Compound & Symmetry & Case & Functional & Remark & Result & lab value \\
\hline
LuVF6 & Fm-3m & - & GGA-PBEsol & - & formation energy -3.4 eV/atom & - \\
strontium bismuth sulfide Sr$_2$Bi$_2$S$_7$ & Imma & 2 GPa & HLE17 & doubtful & density of states within about 0.4 eV of the Fermi level 0.245 states/eV per atom & - \\
ordered SnS$_{1.2}$Te$_{0.8}$ & P3m1 & -0.8% biaxial strain parallel to (0001) & r2SCAN+D3(BJ) & - & lattice constant a 3.800 Å; lattice constant c 31.61 Å; density 5.447 g/cm³; mean distance to the nearest neighbour 2.688 Å; shortest distance from Te to its first shell of neighbours 2.880 Å; longest distance from Te to its first shell of neighbours 2.891 Å & - \\
Fe2Co7Pt3 & Cm & -3% biaxial strain in the (001) plane & HSE06 & doubtful: the cells may be in different spin or electronic states, so their differences needn't come from the stated change & density of states within about 0.4 eV of the Fermi level 0.317 states/eV per atom; spin polarisation near the Fermi level -32.66 %; largest spin moment on one atom 3.347 μB & - \\
Ge$_4$SiC & P3m1 & 10 GPa & GAM & - & calculated band gap 0.0 eV & - \\
titanium palladium gallium antimonide Ti$_2$Pd$_2$GaSb & Ama2 & - & r²SCAN & - & calculated band gap 0.7 eV & - \\
cesium manganese chloride CsMnCl$_3$ & Pm$\bar{3}$m & - & DD-RSH-CAM & - & calculated band gap 6.7 eV & - \\
CuP2VS6 & P2/c & - & rev-vdW-DF2 & not the ground state & density of states within about 0.4 eV of the Fermi level 0.533 states/eV per atom; spin polarisation near the Fermi level 8.46 %; largest spin moment on one atom 1.396 μB & - \\
ordered LaPd$_2$Ga$_{0.5}$Al$_{1.5}$ & P$\bar{4}$m2 & [001] axis strained uniaxially by -2.4% & LDA+SOC & - & volume 19 Å³/atom & - \\
titanium tantalum germanide TiTa$_5$Ge$_3$ & R3 & - & HSE06 & - & volume 18 Å³/atom & - \\
Cu$_2$GeO$_3$ & Imm2 & - & r²SCAN & - & lattice constant a 2.998 Å; lattice constant b 10.92 Å; lattice constant c 4.341 Å; density 5.789 g/cm³; mean distance to the nearest neighbour 1.822 Å & - \\
Mn3B4 & Immm & -1% biaxial strain in the (010) plane & GGA-PBEsol & - & magnetic moment 0.6 μB/atom & - \\
molybdenum chromium aluminum carbide Mo$_3$CrAl$_2$C$_2$ & P3m1 & strained +6.75% in shear between [1$\bar{1}$00] and [11$\bar{2}$0] & r²SCAN & - & mean distance to the nearest neighbour 2.208 Å; shortest distance from C to its first shell of neighbours 1.944 Å; longest distance from C to its first shell of neighbours 2.150 Å & - \\
Cd5ZnS2Te4 & Cm & -1.5% biaxial strain in the (001) plane & HSE06 & - & volume 30 Å³/atom & - \\
CoP$_2$O$_6$ & P$\bar{3}$1m & lattice parameters set to CoAs$_2$O$_6$ values & WC & - & magnetic moment 0.3 μB/atom & - \\
Li-Cu compound Li$_7$Cu & Cmmm & strained +4.5% in shear between [010] and [100] & LDA & - & density of states within about 0.2 eV of the Fermi level 0.393 states/eV per atom; energy relative to the unstrained cell 1.774 meV/atom; shear stress 0.792 GPa & - \\
ScNi2TaO6 & R3 & - & PBEsol+DMFT & - & largest lasting moment of a d shell in the paramagnet 1.870 μB; largest instantaneous moment of a d shell 1.910 μB & - \\
copper oxide Cu$_2$O & Fm$\bar{3}$m & - & HSE06 & - & density of states within about 0.2 eV of the Fermi level 0.614 states/eV per atom; mean Fermi velocity 1.108 10⁵ m/s & - \\
Ta$_6$NbWC$_4$N$_4$ & Fmm2 & [010] axis strained uniaxially by +2% & r²SCAN & - & volume 11 Å³/atom & - \\
cubic TiC & - & - & RPA@r2SCAN & - & formation energy -0.9 eV/atom & formation enthalpy = -179.6 kJ/mol (B1, 298 K) \\
CdGa$_2$AsPO$_7$ & R3 & - & sX-LDA & - & calculated band gap 3.4 eV & - \\
LaFeO3 & R-3c & - & HSE06 & - & magnetic moment 1.0 μB/atom & LaFeO3 (orthorhombic perovskite, Pnma): saturation moment per atom = 0.0088 μB (single crystal, in a saturating field, weak ferromagnetic moment of canted antiferromagnet) \\
magnesium scandium oxide Mg$_2$Sc$_6$O & Fm$\bar{3}$m & - & MS-B86bl & - & volume 22 Å³/atom & - \\
La6As2SbBi3 & C2/m & - & r²SCAN & - & shortest distance from Bi to its first shell of neighbours 3.259 Å; longest distance from Bi to its first shell of neighbours 3.331 Å & - \\
1T-Gd2CCl2 & P-3m1 & - & LDA+U & - & magnetic moment 2.8 μB/atom & - \\
Zr-Mn-Al compound Zr$_2$Mn$_3$Al & R$\bar{3}$m & 5 GPa & optB88-vdW & - & density of states within about 0.2 eV of the Fermi level 1.057 states/eV per atom & - \\
C$_7$H$_5$NO$_5$ & P$\bar{1}$ & - & rVV10 & - & formation energy -0.5 eV/atom & - \\
copper indium germanide Cu$_9$In$_2$Ge & I4/mmm & I4/mmm ordering, 67% unlike pairs & HSE06 & doubtful & density of states within about 0.4 eV of the Fermi level 0.214 states/eV per atom & - \\
tin arsenide Sn$_3$As$_4$ & P$\bar{4}$3m & 1 GPa & r²SCAN & - & volume 28 Å³/atom & - \\
Sc-Cr-Ni compound Sc$_2$CrNi$_9$ & P4/mmm & [001] axis strained uniaxially by +0.5% & GGA-PBEsol & - & magnetic moment 0.1 μB/atom & - \\
ordered Cd$_{0.6}$Zn$_{0.4}$Se$_{0.6}$Te$_{0.4}$ & R3m & 2 GPa & MACE-MPA-0 (machine-learned potential) & - & volume 23 Å³/atom & - \\
C$_4$H$_5$N$_2$O$_3$P & P2$_1$/c & 2 GPa & HSE06+D3(BJ) & - & electron effective mass 2.08 m_e & - \\